First-principles data

Task: estimate the HISS result for a N_3≡B configuration, B substituting for the dangling-bond Si, near the interface of Si₃N₄ on the polar GaN faces (N-face (0001̄) GaN/a-Si₃N₄ interface 2, 1.0 Å into the Si₃N₄) (remark: one site in one model; not checked against measurements).
Answer: passivation reaction energy (negative if exothermic) exchanging atoms with α-rhombohedral B and Si (Fermi level at mid-gap of GaN) 0.53 eV

Q: What does r2SCAN meta-GGA give for a Si dangling bond (backed by two Si and one Ge, a centre of the Pb family) with B in place of the Si near the interface of SiO₂ on Si₀.₇₅Ge₀.₂₅(001) coherently strained to Si (distance from interface 1 into the Si₀.₇₅Ge₀.₂₅: 0.9 Å) (remark: one site in one model; not checked against measurements)?
A: The passivation reaction energy (negative if exothermic) exchanging atoms with α-rhombohedral B and Si (Fermi level at mid-gap of Si0.75Ge0.25) is 0.03 eV.